Simulation summary

With r2SCAN with a full core hole, we obtain for an O atom (of a hydroxyl; neighbours Ga at 2.02 Å (which has 5 O), In at 2.17 Å (6 O), In at 2.21 Å (6 O); H at 0.994 Å; 0.99 Å from the defect) at interstitial H (charge +1; as a hydroxyl; nearest metals Ga at 2.4 Å, Ga at 2.6 Å, Ga at 2.6 Å, In at 2.6 Å and In at 2.9 Å) in a-In–Ga–Zn–O with cation ratio In:Ga:Zn = 3:2:1 (broadened by 1 eV, energy scale aligned to the experimental peak of ZnO) (remark: such values missed their lab check; a learned potential made the glass) an O K-edge XANES onset energy at σ = 0.25 Mb of 533.79 eV, an intensity-weighted mean energy of the O K-edge absorption (528–548 eV) of 539.97 eV, a photon energy of the 1st of 3 absorption maxima at the oxygen K edge of 535.6 eV, a position of the 2nd of 3 oxygen K-edge absorption peaks of 537.9 eV and an energy of the 3rd of 3 peaks in the O K-edge XAS spectrum of 539.9 eV.
Calculations on an O atom (neighbours In at 2.05 Å (which has 4 O), In at 2.07 Å (5 O), In at 2.12 Å (5 O); 2.22 Å from the defect) at an O vacancy (charge +2; the missing O was bonded to 2 In and 2 Ga; nearest metals In at 2.2 Å, In at 2.5 Å, Ga at 2.5 Å, Ga at 2.6 Å and In at 3.0 Å) in a-In–Ga–Zn–O with cation ratio In:Ga:Zn = 2:1:1 (broadened by 1 eV, energy scale aligned to the experimental peak of ZnO) with r2SCAN with a full core hole (remark: such values missed their lab check; a learned potential made the glass; includes a lasting rearrangement of the glass) yield an O K-edge XANES onset energy at σ = 0.25 Mb of 531.43 eV, an intensity-weighted mean energy of the O K-edge absorption (528–548 eV) of 538.51 eV, a photon energy of the 1st of 3 absorption maxima at the oxygen K edge of 532.9 eV, a position of the 2nd of 3 oxygen K-edge absorption peaks of 538.6 eV and an energy of the 3rd of 3 peaks in the O K-edge XAS spectrum of 546.3 eV.
With r2SCAN with a full core hole, we obtain for an O atom (neighbours In at 2.02 Å (which has 4 O), In at 2.12 Å (6 O), In at 2.18 Å (6 O)) in indium zinc oxide (amorphous, 5 In per 1 Zn) (defect-free, melt-quenched sample 1, broadened by 1 eV, energy scale aligned to the experimental peak of ZnO) (remark: such values missed their lab check; a learned potential made the glass) an O K-edge XANES onset energy at σ = 0.25 Mb of 531.10 eV, an intensity-weighted mean energy of the O K-edge absorption (528–548 eV) of 538.25 eV, a photon energy of the 1st of 2 absorption maxima at the oxygen K edge of 532.8 eV and a position of the 2nd of 2 oxygen K-edge absorption peaks of 538.1 eV.
Calculations on an O atom (of a hydroxyl; neighbours In at 2.17 Å (which has 5 O), In at 2.33 Å (6 O), In at 2.34 Å (5 O); H at 0.970 Å; 0.97 Å from the defect) at interstitial H (charge +1; as a hydroxyl; nearest metals In at 2.5 Å, In at 2.5 Å, In at 2.6 Å, In at 2.7 Å and In at 3.5 Å) in indium zinc oxide (amorphous, 1 In per 2 Zn) (broadened by 1 eV, energy scale aligned to the experimental peak of ZnO) with LAK with a full core hole on r2SCAN geometries (remark: such values missed their lab check; a learned potential made the glass; includes a lasting rearrangement of the glass) yield an O K-edge XANES onset energy at σ = 0.25 Mb of 533.27 eV, an intensity-weighted mean energy of the O K-edge absorption (528–548 eV) of 539.08 eV, a photon energy of the 1st of 2 absorption maxima at the oxygen K edge of 535.6 eV and a position of the 2nd of 2 oxygen K-edge absorption peaks of 540.5 eV.
With r2SCAN with half a core hole, we obtain for an O atom (neighbours Ga at 1.95 Å (which has 4 O), Zn at 2.07 Å (3 O), Zn at 2.09 Å (5 O), In at 2.11 Å (4 O); 2.42 Å from the defect) at an O vacancy (charge 0; the missing O was bonded to 1 In, 1 Ga and 1 Zn; nearest metals Ga at 1.6 Å, Zn at 1.8 Å, In at 2.5 Å, Zn at 3.2 Å and Ga at 3.3 Å) in a-In–Ga–Zn–O with cation ratio In:Ga:Zn = 1:2:1 (broadened by 1 eV, energy scale aligned to the experimental peak of ZnO) (remark: such values missed their lab check; a learned potential made the glass) an O K-edge XANES onset energy at σ = 0.25 Mb of 530.96 eV, an intensity-weighted mean energy of the O K-edge absorption (528–548 eV) of 538.67 eV, a photon energy of the 1st of 4 absorption maxima at the oxygen K edge of 531.6 eV, a position of the 2nd of 4 oxygen K-edge absorption peaks of 535.0 eV, an energy of the 3rd of 4 peaks in the O K-edge XAS spectrum of 540.8 eV and a photon energy of the 4th of 4 absorption maxima at the oxygen K edge of 546.8 eV.
Calculations on an O atom (neighbours Ga at 1.86 Å (which has 5 O), In at 2.01 Å (5 O), In at 2.21 Å (5 O)) in indium gallium oxide (amorphous, 1 In per 2 Ga) (defect-free, melt-quenched sample 2, broadened by 1 eV, energy scale aligned to the experimental peak of ZnO) with r2SCAN with a full core hole (remark: such values missed their lab check; a learned potential made the glass) yield an O K-edge XANES onset energy at σ = 0.25 Mb of 531.48 eV, an intensity-weighted mean energy of the O K-edge absorption (528–548 eV) of 538.35 eV, a photon energy of the 1st of 4 absorption maxima at the oxygen K edge of 532.6 eV, a position of the 2nd of 4 oxygen K-edge absorption peaks of 534.6 eV, an energy of the 3rd of 4 peaks in the O K-edge XAS spectrum of 537.8 eV and a photon energy of the 4th of 4 absorption maxima at the oxygen K edge of 540.3 eV.
Calculations on an O atom (neighbours Ga at 1.88 Å (which has 4 O), Ga at 1.98 Å (4 O), In at 2.04 Å (5 O)) in low-density non-crystalline InGaZnO4 (mass density 5.53 g/cm³) (defect-free, melt-quenched sample 6, broadened by 1 eV, energy scale aligned to the experimental peak of ZnO) with LAK with a full core hole on r2SCAN geometries (remark: such values missed their lab check; a learned potential made the glass) yield an O K-edge XANES onset energy at σ = 0.25 Mb of 531.68 eV, an intensity-weighted mean energy of the O K-edge absorption (528–548 eV) of 538.60 eV, a photon energy of the 1st of 3 absorption maxima at the oxygen K edge of 534.3 eV, a position of the 2nd of 3 oxygen K-edge absorption peaks of 538.1 eV and an energy of the 3rd of 3 peaks in the O K-edge XAS spectrum of 545.2 eV.
Calculations on an O atom (neighbours Ga at 1.80 Å (which has 4 O), Ga at 1.86 Å (4 O), Zn at 2.05 Å (5 O); 3.01 Å from the defect) at an O vacancy (charge 0; the missing O was bonded to 1 In and 2 Ga; nearest metals Ga at 1.8 Å, In at 1.8 Å, Ga at 2.8 Å, Ga at 3.3 Å and Zn at 3.3 Å) in amorphous In-Ga-Zn oxide (In:Ga:Zn = 1:3:2) (1 eV broadening, energy scale calibrated to ZnO's measured peak) with r2SCAN with a full core hole (remark: such values missed their lab check; a learned potential made the glass) yield an O K-edge XANES onset energy at σ = 0.25 Mb of 531.71 eV, an intensity-weighted mean energy of the O K-edge absorption (528–548 eV) of 539.21 eV, a photon energy of the 1st of 4 absorption maxima at the oxygen K edge of 534.9 eV, a position of the 2nd of 4 oxygen K-edge absorption peaks of 538.5 eV, an energy of the 3rd of 4 peaks in the O K-edge XAS spectrum of 540.8 eV and a photon energy of the 4th of 4 absorption maxima at the oxygen K edge of 545.8 eV.
Calculations on an O atom (neighbours Ga at 1.89 Å (which has 4 O), In at 2.19 Å (5 O), In at 2.20 Å (5 O), In at 2.51 Å (6 O)) in a-In–Ga–Zn–O with cation ratio In:Ga:Zn = 10:1:1 (defect-free, melt-quenched sample 5, broadened by 1 eV, energy scale aligned to the experimental peak of ZnO) with r2SCAN with a full core hole (remark: such values missed their lab check; a learned potential made the glass) yield an O K-edge XANES onset energy at σ = 0.25 Mb of 531.74 eV, an intensity-weighted mean energy of the O K-edge absorption (528–548 eV) of 538.25 eV, a photon energy of the 1st of 4 absorption maxima at the oxygen K edge of 533.3 eV, a position of the 2nd of 4 oxygen K-edge absorption peaks of 537.1 eV, an energy of the 3rd of 4 peaks in the O K-edge XAS spectrum of 538.8 eV and a photon energy of the 4th of 4 absorption maxima at the oxygen K edge of 544.7 eV.
With r2SCAN with half a core hole, we obtain for an O atom (neighbours In at 2.14 Å (which has 6 O), In at 2.20 Å (6 O), In at 2.20 Å (5 O), In at 2.24 Å (6 O)) in a-In–Ga–Zn–O with cation ratio In:Ga:Zn = 3:1:1 (defect-free, melt-quenched sample 6, broadened by 1 eV, energy scale aligned to the experimental peak of ZnO) (remark: such values missed their lab check; a learned potential made the glass) an O K-edge XANES onset energy at σ = 0.25 Mb of 531.71 eV, an intensity-weighted mean energy of the O K-edge absorption (528–548 eV) of 538.07 eV, a photon energy of the 1st of 2 absorption maxima at the oxygen K edge of 533.9 eV and a position of the 2nd of 2 oxygen K-edge absorption peaks of 538.6 eV.
Calculations on an O atom (neighbours Ga at 1.84 Å (which has 4 O), Ga at 2.08 Å (5 O), Ga at 2.18 Å (5 O), In at 2.23 Å (6 O)) in indium gallium oxide (amorphous, 1 In per 1 Ga) (defect-free, melt-quenched sample 8, broadened by 1 eV, energy scale aligned to the experimental peak of ZnO) with LAK with a full core hole on r2SCAN geometries (remark: such values missed their lab check; a learned potential made the glass) yield an O K-edge XANES onset energy at σ = 0.25 Mb of 532.10 eV, an intensity-weighted mean energy of the O K-edge absorption (528–548 eV) of 538.68 eV, a photon energy of the 1st of 2 absorption maxima at the oxygen K edge of 534.6 eV and a position of the 2nd of 2 oxygen K-edge absorption peaks of 540.1 eV.
Calculations on an O atom (neighbours Ga at 1.86 Å (which has 4 O), Ga at 1.87 Å (4 O), Ga at 1.91 Å (4 O)) in gallium zinc oxide (amorphous, 2 Ga per 1 Zn) (defect-free, melt-quenched sample 7, broadened by 1 eV, energy scale aligned to the experimental peak of ZnO) with r2SCAN with half a core hole (remark: such values missed their lab check; a learned potential made the glass) yield an O K-edge XANES onset energy at σ = 0.25 Mb of 533.05 eV, an intensity-weighted mean energy of the O K-edge absorption (528–548 eV) of 539.54 eV, a photon energy of the 1st of 2 absorption maxima at the oxygen K edge of 537.2 eV and a position of the 2nd of 2 oxygen K-edge absorption peaks of 543.1 eV.